Computed values

ordered Mg₀.₂₅Zn₀.₇₅GeAs₂ [P1, no. 1] was studied in PBEsol, where its volume equals 22.9 Å³/atom. Na₂BiSbSe₄ [P2/m, no. 10] was studied in evGW0@PBEsol, where its calculated smallest direct gap equals 1.690 eV. LaAgZn₂Al [Imm2, no. 44] was studied in vdW-DF3-opt2, where its calculated band gap equals 0.00 eV. Within SevenNet-l3i5 (machine-learned potential), ZrTiPbN₂ [Cmcm, no. 63] (with the lattice vectors of ZrTiPbO₂) (remark: doubtful: it relaxed to a cell whose proportions differ from the given one's by over 8%; without LO-TO splitting) is found to have a highest zone-center phonon frequency of 625 cm-1. Within DD-r2SCANH, TlZnInCl₆ [P312, no. 149] is found to have a calculated smallest direct gap of 6.242 eV. ordered Si₀.₅Ge₀.₅O₂ [I-4m2, no. 119] was studied in r²SCAN, where its density equals 4.830 g/cm³, its mean distance to the nearest neighbour equals 1.789 Å, its lattice constant a equals 3.593 Å, its lattice constant c equals 8.773 Å and its mean distance from the Si site to its 6 nearest neighbours equals 1.797 Å. ordered ZnSe₀.₄Te₀.₆ [I-4m2, no. 119] was studied in PET-OMAD-S (machine-learned potential) (remark: without LO-TO splitting), where its highest zone-center phonon frequency equals 215 cm-1. full-Heusler VRu₂Si was studied in HSE06 (remark: not the ground state; without LO-TO splitting), where its highest zone-center phonon frequency equals 297 cm-1. diamond cubic Si [Fd-3m, no. 227] was studied in r2SCAN0, where its calculated band gap equals 1.88 eV. Experiment gives Si (Fd-3m) a band gap of 1.1 eV (bulk). Within PBEsol, Ta₂MoIr [P4/mmm, no. 123] (with the lattice vectors of Ta₂MoCo) is found to have a density of states within about 0.2 eV of the Fermi level of 0.594 states/eV per atom and a mean Fermi velocity of 4.967 10⁵ m/s. Ca₃GeN₃ [R-3, no. 148] was studied in optB88-vdW, where its mean electron effective mass equals 0.83 m_e. Within HSE06, BeGa2SiN4 [I-42m] is found to have a calculated band gap of 4.72 eV.